First-principles data

| Crystal | Symmetry | System | Method | Result |
|---|---|---|---|---|
| TaPt2SSe5 | P3m1 | at 2 GPa | r2SCAN+D3(BJ) | DOS within ~0.2 eV of EF 0.272 states/eV per atom |
| cubic Rh3Sn | No. 221 | - | DFT (PBEsol) | DOS within ~0.2 eV of EF 1.075 states/eV per atom; average Fermi velocity 3.196 10⁵ m/s; Voigt–Reuss–Hill shear modulus 70.97 GPa; Hill-averaged Young's modulus 193.2 GPa; elastic stiffness coefficient c11 271.3 GPa; elastic stiffness coefficient c12 211.7 GPa |
| monoclinic Ti2VGeSi5 | No. 5 | - | PET-MAD-S 1.6 (machine-learned potential) | incompressibility 141 GPa |
| monoclinic V4Ni | No. 12 | -3% (001) biaxial strain | MEAM (force field) | frequency of the lowest Γ-point optical mode (negative values denote imaginary frequencies) 140.5 cm-1 |
| zinc-blende cadmium selenide | - | +1% uniaxial strain parallel to [110] | Stillinger-Weber (force field) | E_strained − E_unstrained 0.691 meV per atom; uniaxial tensile stress (negative in compression) 0.798 GPa |
| orthorhombic Ca2CuO3 (dicalcium cuprate) | No. 71 | -3% strain along the [100] axis, no transverse cell relaxation | DFT (PBEsol) | DOS within ~0.2 eV of EF 0.115 states/eV per atom; E_strained − E_unstrained 6.666 meV per atom; uniaxial tensile stress (negative in compression) -6.002 GPa |
| ErZnAsO | R-3m | - | DFT (PBEsol) | cell volume per atom 17.0 Å^3/atom |
| hexagonal Nb4B2SnS | No. 187 | - | SOGGA | formation energy from the elements -0.78 eV atom⁻¹ |
| cubic Pt2CuAl | No. 225 | - | PET-MAD-S 1.6 (machine-learned potential) | cell volume per atom 13.8 Å^3/atom |
| cubic Sr2AuAs | No. 225 | at the lattice parameters of Ca2AuAs | hybrid DFT (HSE06) | computed Eg 0.66 eV |
| monoclinic LaY4Si2O12 | No. 12 | - | DFT (PBEsol) | formation energy from the elements -3.28 eV atom⁻¹ |
| trigonal V3ReW2P6 | No. 162 | - | r2SCAN+SOC | formation energy from the elements -0.63 eV atom⁻¹ |
| rhombohedral KScC2O6 | No. 148 | - | DFT (r2SCAN) | CBM effective mass 1.23 m_e |
| cubic ordered Ba0.75Ca0.25Se | No. 221 | - | PET-OMAD-S (machine-learned potential) | transverse elastic wave velocity in the polycrystal 2.176 km/s; Debye temperature from elastic wave velocities 224.1 K |
| rhombohedral Lu2PbBr2 | No. 166 | - | r2SCAN+rVV10 | formation energy from the elements -1.44 eV atom⁻¹ |
| Sr2ZnCd3Ge2Si2 | C2 | - | hybrid DFT (HSE06) | formation energy from the elements -0.27 eV atom⁻¹ |